DFT results

TmBi2O4Cl (P4/mmm, tetragonal); HSE (remark: 4f levels left out); calculated band gap: 2.42 eV
LiAsF6·H2O (Imma, orthorhombic); HSE; calculated band gap: 7.08 eV